Crystal, Symmetry, System, Functional, Remark, Substitution energy [eV]
K₂BaCd₂Te₄, P1̄, "Sb substitutional on Cd (SbCd), sublattice concentration 1/6", PET-OMat-S+D3(BJ) (machine-learned potential), -, 1.71
Cd₂Zn₄STe₅, P1, "Al substitutional on Zn (AlZn) (site 2 of 4), sublattice concentration 1/8", hybrid DFT (HSE06), doubtful: it includes the strain energy of another functional's geometry, 1.41
AgCu₂PS₄, I4̄2m, "Mn substitutional on Cu (MnCu), sublattice concentration 1/8", DFT (r2SCAN), -, 0.03
YGaAl₂N₄, Pm, "Ge substitutional on Ga (GeGa), sublattice concentration 1/4", DFT-PBEsol, -, 1.78
CaPtIn₅, P4/mmm, "Fe substitutional on Pt (FePt), sublattice concentration 1/4", hybrid DFT (HSE06), -, 2.42
cubic antiperovskite Sr₃SnO, -, "P substitutional on O (PO), sublattice concentration 1/7", DFT-PBEsol, -, 4.99
wurtz-stannite Cu₂HgSiS₄, -, "Re substitutional on Hg (ReHg), sublattice concentration 1/4", MACE-MPA-0 (machine-learned potential), -, 2.32
NbRh, Pmma, "In substituting for Rh (site 1 of 2), 1 in 12", DFT-PBEsol, -, 1.17
In3Te4, R-3m, "Ga substituting for In (site 1 of 2), 1 in 12", vdW-DF-C09, doubtful: it includes the strain energy of another functional's geometry, 0.17
TiGa₆, P6₃/mmc, "Sc substitutional on Ti (ScTi), sublattice concentration 1/6", hybrid DFT (HSE06), -, -0.43
Cd5S3Te2, R3m, "Cl substituting for S (site 2 of 3), 1 in 12", SevenNet-0 (machine-learned potential), -, -0.52
W₃B₂, P4/mbm, "P substitutional on B (PB), sublattice concentration 1/12", SG4, -, 1.31
H6AsNO4, I-42d, "Sn substituting for As, 1 in 4", hybrid DFT (HSE06), doubtful: it includes the strain energy of another functional's geometry, 2.77
wurtzite ZnO, -, "Nb substitutional on Zn (NbZn), sublattice concentration 1/18", optPBE-vdW, -, 0.76
Ba₂ZnO₃, C2/c, "Cs substitutional on Ba (CsBa) (site 1 of 2), sublattice concentration 1/8", SevenNet-l3i5 (machine-learned potential), -, 3.35
CdSe, Fm-3m, "Br substituting for Se, 1 in 16", DFT (r2SCAN), -, -0.61
cubic Laves phase NbCr₂, -, "Cd substitutional on Nb (CdNb), sublattice concentration 1/8", DFT-PBEsol, -, 1.17
Hf₂SSe₃, P2/m, "Br substitutional on S (BrS), sublattice concentration 1/4", PET-OMat-S+D3(BJ) (machine-learned potential), -, 0.12
Mg₁₄InBi, P6̄m2, "Li substitutional on Mg (LiMg) (next to 1 Bi, 1 In and 10 Mg), sublattice concentration 1/42", hybrid DFT (HSE06), -, -0.38
Au14ZnIn, P4/mmm, "Ag substituting for Au (site 2 of 5), 1 in 28", OFR2, doubtful: it includes the strain energy of another functional's geometry, -0.21
ilmenite ZnSnO₃, -, "Ti substitutional on Sn (TiSn), sublattice concentration 1/8", r²SCAN+rVV10, -, -4.32
zincblende InAs, F4̄3m, "Sr substitutional on In (SrIn), sublattice concentration 1/16", WC, doubtful: it includes the strain energy of another functional's geometry, 0.03
Ag3Sn, I4/mmm, "Zn substituting for Ag (site 1 of 2), 1 in 24", DFT-PBEsol, -, 0.29
tetradymite-type Sb₂SeTe₂, -, "Be substitutional on Sb (BeSb), sublattice concentration 1/14", mBEEF, doubtful: it includes the strain energy of another functional's geometry, 0.25
Y8GeAs4S3, R-3m, "Sb substituting for As (site 2 of 2), 1 in 8", DFT-PBEsol, -, 1.19
NaCl-type InP, -, "Te substitutional on In (TeIn), sublattice concentration 1/27", PET-OMAD-S (machine-learned potential), -, 0.40
Ti3Sn, Pm-3m, "K substituting for Ti, 1 in 24", DFT-PBEsol, -, 3.54
MgNb₄O₁₀, P1, "Ti substitutional on Nb (TiNb) (site 4 of 4), sublattice concentration 1/8", DFT (r2SCAN), -, -1.16
MgNi₂IrO₆, R3, "Pt substitutional on Ni (PtNi) (site 1 of 2), sublattice concentration 1/8", DFT-PBEsol, doubtful, 1.41
ZnN₆, C2, "Fe substitutional on Zn (FeZn), sublattice concentration 1/4", PET-OMat-S (machine-learned potential), -, 1.41
SrCu₂O₄, I4₁/a, "Ni substitutional on Cu (NiCu), sublattice concentration 1/8", r²SCAN+rVV10, -, -0.69
AgCNS, Pnnm, "Cu substitutional on Ag (CuAg), sublattice concentration 1/8", DFT (LDA), doubtful: it includes the strain energy of another functional's geometry, -0.35